{"compound": "O vacancy near the interface of monoclinic-phase ZrO2(001) on an amorphous SiO2 layer", "system": "a-SiO2 side, 1.9 Å from interface 2, site with 2 Si nearest neighbors", "method": "HSE06 hybrid DFT", "remark": "one site in one model; this method missed its lab check", "Fermi-contact term A_iso for Si-29, atom of highest spin density, q = +1 [MHz]": -354.5}
{"compound": "Sr/W co-doped tetragonal Hf0.5Zr0.5O2 (P42/nmc) with 3.12% Sr and 3.12% W on the cation sites", "system": "relaxed lattice parameters and positions (zero stress), one Hf15Zr15SrWO64 SQS, no configurational averaging", "method": "DFT (PBEsol)", "remark": "not checked against measurements", "pseudocubic short-axis length [angstrom]": 5.071, "middle pseudocubic lattice parameter [angstrom]": 5.086, "largest pseudocubic lattice parameter [angstrom]": 5.189}
{"compound": "first intermediate in the aqueous oxidation of the Si-Si bond of Si(OH)3-SiH2PH2 (a cluster model of phosphorus-doped silicon) by peracetic acid", "system": "3 further explicit waters, etchant at 1 mol/L, multistep oxidation; at this point: adduct", "method": "B3LYP-D4/C-PCM", "r(Si–Si_leaving) [angstrom]": 2.370}
{"compound": "dimer-reconstructed Si(100)-(2×1) surface with each dimer atom capped by one I", "system": "etch step (*Si)2(*SiI)SiI + I(g) → Si-I-Si, with the radical bridging the two atoms whose bond has parted (I• breaking the Si-Si back bond), A = 1.18 nm² per surface cell", "method": "RPBE//r²SCAN+rVV10", "remark": "r2SCAN+rVV10 missed its lab check on barriers; a higher saddle may lie on the way; a lower path may exist; includes the strain of a crowded layer; its electronic state is in doubt; semilocal DFT tends to lower or remove radicals' barriers; the saddle may be that of another motion; without the halogen atom's spin-orbit coupling", "ΔE_TS (relative to the separated reactants) [eV]": 1.55}